Computed values

Calculations on ordered Mo0.5W0.5SSe (space group P-6m2) with r2SCAN+rVV10 yield an electron band mass of 0.62 m0. Calculations on LaLuAl2O6 (space group R3) with PBE (remark: doubtful) yield an electron band mass of 5.86 m0.